First-principles data

compound; system; method; remark; result
OH⁻-induced Si–Si bond breaking in SiH(OSiH3)(SiH3)–SiH3 in water (cluster model for native silicon oxide); 3 additional explicit water molecules, 1 M etchant, associative mechanism; r2SCAN-D4/SMD//B3LYP-D4; "this method missed its lab check; the change with temperature is unreliable; rough, as its top isn't a saddle"; log10 of the Eyring rate per bond in s⁻¹ (80 °C, 1 mol/L of etchant) 6.7
the aqueous oxidation of the Ge-Si bond of GeH(OH)2-SiH3 (a cluster model of SiGe) by HO2⁻; 3 further explicit waters, etchant at 1 mol/L, multistep oxidation; LC-ωPBE-D3(BJ)/SMD//B3LYP-D4; "this method missed its lab check; the change with temperature is unreliable; ωB97M-V's barriers for Ge and SiGe are far above those from measured etch rates"; log10 of the Eyring rate per bond in s⁻¹ (80 °C, 1 mol/L of etchant) 1.6
the aqueous cleavage of the Si-O bond of SiF2-O in the ring SiF2O(SiH2O)3 (a cluster model of SiO2) by HF; 3 further explicit waters, etchant at 1 mol/L, associative path; ωB97M-V/C-PCM//B3LYP-D4; "this method missed its lab check; the change with temperature is unreliable"; log10 of the Eyring rate per bond in s⁻¹ (80 °C, 1 mol/L of etchant) 2.6
aqueous cleavage of the Si-O bond of Si(CH3)3-OSi(OH)3 (a cluster model of a silylated oxide or low-k film) by H2O2 (keeping its O-O bond); 3 additional explicit water molecules, 1 M etchant, associative mechanism; ωB97M-V/C-PCM//B3LYP-D4; "this method missed its lab check; the change with temperature is unreliable"; log10 of the Eyring rate per bond in s⁻¹ (80 °C, 1 mol/L of etchant) -11.7
the aqueous cleavage of the Si-N bond of SiH2(NH2)-NHSiH3 (a cluster model of hydrogen-rich nitride or polysilazane) by F⁻; 3 further explicit waters, etchant at 1 mol/L, associative path; DLPNO-CCSD(T)/CBS//B3LYP-D4 plus ωB97M-V/SMD solvation; "this method missed its lab check; the change with temperature is unreliable; ωB97M-V's Si-N barriers are far below those from measured etch rates"; log10 of the Eyring rate per bond in s⁻¹ (80 °C, 1 mol/L of etchant) -0.1
cleavage of the Si–O bond by aqueous OH⁻ in the Si(OH)3-OSiH3 cluster model of SiO2; 2 additional explicit water molecules, 1 M etchant, associative mechanism; ωB97M-V/C-PCM//B3LYP-D4; "this method missed its lab check; the change with temperature is unreliable"; log10 of the Eyring rate per bond in s⁻¹ (80 °C, 1 mol/L of etchant) 6.1
aqueous cleavage of the Ge-H bond of GeH(GeH3)2-H (a cluster model of germanium) by HO2⁻ (keeping its O-O bond); with 3 extra water molecules treated explicitly, 1 mol L⁻¹ etchant, direct pathway involving no adduct; PBE0-D3(BJ)/SMD//B3LYP-D4; "this method missed its lab check; the change with temperature is unreliable; ωB97M-V's barriers for Ge and SiGe are far above those from measured etch rates"; log10 of the Eyring rate per bond in s⁻¹ (80 °C, 1 mol/L of etchant) -6.1
aqueous cleavage of the Si-O bond of Si(OH)3-OAl(OH)3⁻ (a cluster model of a silicate of Al) by HF; 3 additional explicit water molecules, 1 M etchant, associative mechanism; r2SCAN-D4/SMD//B3LYP-D4; "this method missed its lab check; the change with temperature is unreliable; the metal has fewer neighbors than in many solids, so may react far more easily than its film; the metal may hold too few waters; forms with a further bridge, which can be much lower, were left out"; log10 of the Eyring rate per bond in s⁻¹ (80 °C, 1 mol/L of etchant) 4.5
the aqueous cleavage of the Si-Si bond of SiH-Si across the dimer of a nine-atom cage cut from Si(100) and capped with H (a cluster model of silicon) by HF2⁻; 3 further explicit waters, etchant at 1 mol/L, associative path; PBE0-D3(BJ)/SMD//B3LYP-D4; "this method missed its lab check; the change with temperature is unreliable"; log10 of the Eyring rate per bond in s⁻¹ (80 °C, 1 mol/L of etchant) -0.8
the aqueous cleavage of the Si-Sn bond of SiH2(OH)-SnH3 (a cluster model of SiGeSn) by water; 3 further explicit waters, in pure water, direct path with no adduct; r2SCAN-D4/SMD//B3LYP-D4; "this method missed its lab check; the change with temperature is unreliable"; "log10 of the Eyring rate per bond in s⁻¹ (80 °C, in pure water) 5.1; log10 of the Eyring rate per bond in s⁻¹ (160 °C, in pure water) 5.1"
HF-assisted hydrolysis of the B–F bond of [B(OH)3-F]⁻ in aqueous solution; reactants plus 3 explicit H2O, etchant conc. 1 M, dissociative mechanism; DLPNO-CCSD(T)/CBS//B3LYP-D4 plus ωB97M-V/SMD solvation; "this method missed its lab check; the change with temperature is unreliable"; log10 of the Eyring rate per bond in s⁻¹ (80 °C, 1 mol/L of etchant) 4.9
the aqueous oxidation of the Ge-Si bond of GeH2(OH)-SiH3 (a cluster model of SiGe) by H2O2; 3 further explicit waters, etchant at 1 mol/L, multistep oxidation; PBE0-D3(BJ)/SMD//B3LYP-D4; "this method missed its lab check; the change with temperature is unreliable; ωB97M-V's barriers for Ge and SiGe are far above those from measured etch rates"; log10 of the Eyring rate per bond in s⁻¹ (80 °C, 1 mol/L of etchant) -1.6
the aqueous cleavage of the Si-C bond of SiF3-CH3 (a cluster model of a low-k organosilicate) by water (helped by ethylenediamine); 3 further explicit waters, etchant at 1 mol/L, associative path; r2SCAN-D4/SMD//B3LYP-D4; "this method missed its lab check; the change with temperature is unreliable"; log10 of the Eyring rate per bond in s⁻¹ (80 °C, 1 mol/L of etchant) -5.8
HF-mediated Si–O bond scission in the SiO2 model cluster SiF3-OSi(OH)2F in water; 3 additional explicit water molecules, 1 M etchant, associative mechanism; ωB97M-V/C-PCM//B3LYP-D4; "this method missed its lab check; the change with temperature is unreliable"; log10 of the Eyring rate per bond in s⁻¹ (80 °C, 1 mol/L of etchant) 6.6
reaction in water in which ethaneperoxoic acid oxidizes the germanium cluster model Ge(GeH3)3-H at its Ge–H bond; 3 additional explicit water molecules, 1 M etchant, single-step oxidation; LC-ωPBE-D3(BJ)/SMD//B3LYP-D4; "this method missed its lab check; the change with temperature is unreliable; B3LYP-D4 and ωB97M-V disagree, so the saddle may be misplaced; ωB97M-V's barriers for Ge and SiGe are far above those from measured etch rates"; log10 of the Eyring rate per bond in s⁻¹ (80 °C, 1 mol/L of etchant) -8.5
Si cluster model SiF3-SiH3 undergoing Si-Si oxidation by aqueous peroxyacetic acid; extra explicit H2O: 3, etchant: 1 mol/L, reaction type: multistep oxidation; PBE0-D3(BJ)/SMD//B3LYP-D4; "this method missed its lab check; the change with temperature is unreliable"; log10 of the Eyring rate per bond in s⁻¹ (80 °C, 1 mol/L of etchant) 5.6